Ag3SbTe4 [#221]
functional: GGA-PBEsol
shear modulus (Hill average): 17.64 GPa
Young's modulus (Hill average): 48.73 GPa
elastic constant C11: 154.0 GPa
elastic constant C12: 25.80 GPa
elastic constant C44: 4.39 GPa

HgP2 [#96]
functional: PET-OMat-S (machine-learned potential)
shear modulus (Hill average): 28.17 GPa
Young's modulus (Hill average): 71.94 GPa
elastic constant C11: 79.38 GPa
elastic constant C12: 36.81 GPa
elastic constant C13: 40.58 GPa
elastic constant C33: 90.86 GPa

Hg3Zn3TeS2Se3 [P31m]
functional: PET-OMat-S (machine-learned potential)
shear modulus (Hill average): 19.56 GPa
Young's modulus (Hill average): 51.67 GPa
elastic constant C11: 72.65 GPa
elastic constant C12: 37.55 GPa
elastic constant C13: 29.10 GPa
elastic constant C33: 97.30 GPa

Ga8N5P3 [#156]
functional: PET-OMAD-S+D3(BJ) (machine-learned potential)
shear modulus (Hill average): 62.63 GPa
Young's modulus (Hill average): 161.8 GPa
elastic constant C11: 209.1 GPa
elastic constant C12: 83.76 GPa
elastic constant C13: 79.02 GPa
elastic constant C33: 271.8 GPa